Calculated properties

NiCuF$_{4}$(001) surface (P2$_{1}$/c), terminated by F over F and CuNi by r²SCAN+U → surface energy 0.59 J/m²
4H-BaRuO3 (P63/mmc), (10-11) surface, ending in Ba over O by r2SCAN → work function 2.63 eV
hexagonal hafnium diboride, Te as a dilute alloying solute by r2SCAN (remark: it replaces Hf) → heat of solution at saturation 6.37 eV, change of volume 6.1 Å³ per solute atom
PdNiLaSi$_{2}$(001) surface (I$\bar{4}$m2), terminated by half a plane of La over Si by r2SCAN → mean surface energy 1.51 J/m², mean tensile surface stress averaged over directions 1.4 N/m
double perovskite BiYBa$_{2}$O$_{6}$(100) surface, terminated by YBiO$_{4}$ over Ba$_{2}$O$_{2}$, from the bulk band edges by HSE06 → ionization energy 5.95 eV
BaSb$_{2}$Se$_{4}$ (P2$_{1}$/c), self-trapped hole (STH) by r²SCAN+rVV10 (remark: no self-trapped carrier was found) → trapping energy 0.00 eV
RhZrGe(001) surface (Pnma), terminated by Rh over Ge by r2SCAN → outer atoms move out from slab middle (Rh) -0.25 Å
ZnMg$_{5}$(100) surface (P4/mmm), terminated by half a plane of Mg$_{2}$Zn over 3 Mg by r2SCAN → work function 3.77 eV